Calculated properties

- chalcopyrite AgGaS₂ (I4̄2d): r²SCAN ε∞ (r2SCAN) 6.24 [experiment: electronic permittivity 5.7 (chalcopyrite)]
- CaZrTeO₆ (P312): r²SCAN ε∞ (r2SCAN) 3.56
- Er3ScS6 (P21/m): r²SCAN ε∞ (r2SCAN) 6.86
- SiS (Cmcm): r²SCAN ε∞ (r2SCAN) 7.05
- Sr₂AuSb (Fm3̄m): r²SCAN ε∞ (r2SCAN) 18.07
- reidite (ZrSiO₄): r²SCAN ε∞ (r2SCAN) 4.23 [experiment: ZrSiO4 (phase not stated): electronic permittivity 3.8 (from refractive index squared)]
- Sr₄Ta₆O₁₉ (I23): r²SCAN ε∞ (r2SCAN) 4.07
- CuMg2AlSe4 (I-42m): r²SCAN ε∞ (r2SCAN) 5.41